DFT results

DFT (r2SCAN) predicts that InSn (P4/mmm) (1 GPa) has an electronic density of states near the Fermi level (within about 0.2 eV) of 0.478 states/eV per atom and a ⟨vF⟩ of 12.15 10⁵ m/s.
vdW-DF-cx predicts that Na3HgF6 (R3) (12 GPa) (remark: doubtful: the average over energy may be far from the value at the Fermi level itself, and can even change the other way) has an electronic density of states near the Fermi level (within about 0.2 eV) of 0.938 states/eV per atom.
hybrid DFT (HSE06) gives L12 Cu3Al (Pm-3m) an electronic density of states near the Fermi level (within about 0.2 eV) of 0.234 states/eV per atom and a ⟨vF⟩ of 13.72 10⁵ m/s.
DFT (PBEsol) gives Co (R-3m) an electronic density of states near the Fermi level (within about 0.2 eV) of 0.938 states/eV per atom, a ⟨vF⟩ of 3.322 10⁵ m/s, a near-EF spin polarization of -65.92 % and a maximum atom-resolved spin moment of 1.616 Bohr magnetons. Experimentally, Co (phase not stated) has an ordered moment of 1.71 μB (for Co, spin moment, 3d plus 4s, neutron diffraction).
DFT-LDA gives anti-CdI2-type Ti2O (uniaxially strained by +1% along [1-100]) an electronic density of states near the Fermi level (within about 0.2 eV) of 0.359 states/eV per atom, a ⟨vF⟩ of 3.792 10⁵ m/s, a total energy per atom referenced to zero strain of 0.986 meV/atom and a σ (uniaxial, tension positive) of 2.746 GPa.
SCAN predicts that InPtPd2 (P4/mmm) has an electronic density of states near the Fermi level (within about 0.2 eV) of 0.736 states/eV per atom and a ⟨vF⟩ of 3.906 10⁵ m/s.
hybrid DFT (HSE06) predicts that HfFe5 (F-43m) (uniaxially strained by +3.6% along [110]) has an electronic density of states near the Fermi level (within about 0.2 eV) of 0.230 states/eV per atom, a near-EF spin polarization of 15.83 %, a maximum atom-resolved spin moment of 3.208 Bohr magnetons, a total energy per atom referenced to zero strain of 11.80 meV/atom and a σ (uniaxial, tension positive) of 7.260 GPa.
HSE03+SOC predicts that La2OCl (R-3m) has an electronic density of states near the Fermi level (within about 0.2 eV) of 0.578 states/eV per atom and a ⟨vF⟩ of 4.721 10⁵ m/s.
MVS gives Ca2Mg2Au4AlGa (C222) (-3% biaxial strain in the (010) plane) (remark: doubtful) an electronic density of states near the Fermi level (within about 0.2 eV) of 0.379 states/eV per atom.
r²SCAN+SOC predicts that TiNbNi2Zn2 (P-3m1) (at 5 GPa) has an electronic density of states near the Fermi level (within about 0.2 eV) of 0.400 states/eV per atom.
hybrid DFT (HSE06) predicts that SrZn2In (F-43m) has an electronic density of states near the Fermi level (within about 0.2 eV) of 0.336 states/eV per atom, a second-order elastic constant C11 of 49.23 GPa, a second-order elastic constant C12 of 29.91 GPa and a second-order elastic constant C44 of -1.90 GPa.
hybrid DFT (HSE06) predicts that V6PtZn (Pm-3) has an electronic density of states near the Fermi level (within about 0.2 eV) of 0.777 states/eV per atom.
SG4 predicts that LaPt3Al2 (P6/mmm) (shear strain of +6.75% between the [0001] and [11-20] directions) has an electronic density of states near the Fermi level (within about 0.2 eV) of 0.327 states/eV per atom, a total energy per atom referenced to zero strain of 18.46 meV/atom and a σ_shear of 4.917 GPa.
HSEsol predicts that SbBP2 (P3m1) has an electronic density of states near the Fermi level (within about 0.2 eV) of 0.280 states/eV per atom.
DFT (PBEsol) predicts that AuInSn (P42/mmc) has an electronic density of states near the Fermi level (within about 0.2 eV) of 0.342 states/eV per atom, a direction-averaged Drude plasma frequency of 6.391 eV, an intraband plasma frequency ωp (E ∥ ab) of 6.477 eV, an unscreened plasma frequency along c of 6.214 eV, a ρ0λ averaged over transport directions of 13.05 10⁻¹⁶ Ω m² and a basal-plane resistivity scaling figure of merit (ρ0λ) of 12.72 10⁻¹⁶ Ω m².
hybrid DFT (HSE06) gives Ti3Cr2 (R-3m) an electronic density of states near the Fermi level (within about 0.2 eV) of 0.414 states/eV per atom, a VRH shear modulus G of 81.00 GPa, a Young's modulus (Voigt–Reuss–Hill average) of 209.6 GPa, a second-order elastic constant C11 of 285.0 GPa, a second-order elastic constant C12 of 136.5 GPa and a second-order elastic constant C13 of 88.14 GPa.
DFT (PBEsol) predicts that WNi2 (Cmcm) has an electronic density of states near the Fermi level (within about 0.2 eV) of 0.464 states/eV per atom, a VRH shear modulus G of 107.2 GPa, a Young's modulus (Voigt–Reuss–Hill average) of 285.4 GPa, a Poisson's ratio (Voigt–Reuss–Hill average) of 0.331, a longitudinal acoustic velocity (polycrystalline average) of 5.524 km/s and a speed of sound (shear waves, polycrystal) of 2.776 km/s.
MVS gives RhNi (P4/mmm) an electronic density of states near the Fermi level (within about 0.2 eV) of 1.665 states/eV per atom and a ⟨vF⟩ of 3.196 10⁵ m/s.
DFT (r2SCAN) gives Ca2NiPd (Fm-3m) (cell parameters taken from Ca2PtPd) an electronic density of states near the Fermi level (within about 0.2 eV) of 0.405 states/eV per atom and a near-EF spin polarization of -21.74 %.
WC predicts that Ti5Pd (P4/mmm) has an electronic density of states near the Fermi level (within about 0.2 eV) of 1.290 states/eV per atom.
DFT (r2SCAN) predicts that NbNi2 (Cmcm) has an electronic density of states near the Fermi level (within about 0.2 eV) of 0.549 states/eV per atom.
vdW-DF-cx gives Pd5Pt (P4/mmm) an electronic density of states near the Fermi level (within about 0.2 eV) of 2.104 states/eV per atom.
OFR2 gives Ga4AsBi3 (P-43m) an electronic density of states near the Fermi level (within about 0.2 eV) of 0.059 states/eV per atom.
MS-PBEl predicts that ZrZnAl2 (P4/mmm) (on the lattice of ZrAuAl2) has an electronic density of states near the Fermi level (within about 0.2 eV) of 0.257 states/eV per atom.
DFT (r2SCAN) predicts that Ti2SnN (R-3m) has an electronic density of states near the Fermi level (within about 0.2 eV) of 0.687 states/eV per atom and a ⟨vF⟩ of 3.988 10⁵ m/s.
r²SCAN+SOC gives D1a WNi4 (uniaxially strained by -2.4% along [110]) an electronic density of states near the Fermi level (within about 0.2 eV) of 0.882 states/eV per atom.
SG4 predicts that Zn2Cu3Ge (R-3m) (cell parameters taken from Mg2Cu3Ge) has an electronic density of states near the Fermi level (within about 0.2 eV) of 0.290 states/eV per atom.
DFT (PBEsol) predicts that cubic Laves phase TiCo2 (shear strain of +1.8% between the [001] and [110] directions) has an electronic density of states near the Fermi level (within about 0.2 eV) of 1.382 states/eV per atom, a total energy per atom referenced to zero strain of 1.692 meV/atom and a σ_shear of 2.558 GPa.
hybrid DFT (HSE06) gives Si3C (P-4m2) ((001) in-plane biaxial strain of +1.6%) an electronic density of states near the Fermi level (within about 0.2 eV) of 0.044 states/eV per atom.
hybrid DFT (HSE06) predicts that RhPtNiAl3 (P3m1) ((0001) in-plane biaxial strain of -3%) has an electronic density of states near the Fermi level (within about 0.2 eV) of 0.389 states/eV per atom.
BEEF-vdW gives GeTa3C3Sn (Amm2) an electronic density of states near the Fermi level (within about 0.2 eV) of 0.398 states/eV per atom.
HISS gives Sc2SbTe (P4/mmm) an electronic density of states near the Fermi level (within about 0.2 eV) of 0.364 states/eV per atom and a ⟨vF⟩ of 6.952 10⁵ m/s.